r²SCAN predicts that LaSc2S4 [No. 63] has a density of states at the Fermi energy of 0.33 per eV per atom.